First-principles data

formula; case; theory; remark; activation barrier from the adsorbed reactant [eV]
the reaction Ir(C2H4)2(Cp)* → Ir(C2H4)2* + (Cp)* on Ir(111) precovered with 5.6 NH per nm²; 1.61 nm² cell; r2SCAN+rVV10//rev-vdW-DF2; "the same calculation in rev-vdW-DF2 missed its lab check on clean surfaces' barriers; the layer rearranges into a lower form than its reference; counts from the reactant's rearranged layer; the search may have missed a lower arrangement of the layer; a lower path, on which other bonds change too, may exist; the saddle is mainly another motion than the bond's breaking"; 1.82
the reaction Rh(Me-amd)(CO)2* → Rh(CO)2* + Me-amd* on Rh(111); Me-amd: N,N'-dimethylacetamidinate; optB88-vdW//rev-vdW-DF2; "the same calculation in rev-vdW-DF2 missed its lab check; a ligand is bound by another atom than usual"; 0.26
reaction Ru(cymene)(tmm)* → Ru(tmm)* + cymene* on Ru(0001) precovered with 10.1 H per nm²; 1.59 nm² cell, cymene: p-cymene, tmm: trimethylenemethane; RPBE//rev-vdW-DF2; "the search may have missed a lower arrangement of the layer; DFT didn't follow the whole path; the reactant is unbound in this method, so this means little"; 0.92
reaction Mo(cyclo[C(CH2)CHCHCHCHCH])(PhMe)* → Mo(PhMe)* + cyclo[C(CH2)CHCHCHCHCH]* on Mo(110); -; r2SCAN+rVV10//rev-vdW-DF2; "the same calculation in rev-vdW-DF2 missed its lab check; an adsorbate's ring lies on the surface, and has nearly left its metal"; 0.66